shandite SnInCo3S2, Al(Sn) center, sublattice concentration 1/4 / DFT (PBE) / substitution energy -0.08 eV
Li5In4 (space group P-3m1), Pb substituting for In (next to 3 In and 11 Li), 1 in 16 / vdW-DF (remark: doubtful: it includes the strain energy of another functional's geometry) / substitution energy 0.27 eV
rock-salt TiC, Bi(Ti) center, sublattice concentration 1/16 / DFT (r2SCAN) (remark: doubtful: it includes the strain energy of another functional's geometry) / substitution energy 9.49 eV
hexagonal WSi2, Ga(Si) center, sublattice concentration 1/18 / PET-OMat-S (machine-learned potential) / substitution energy 0.27 eV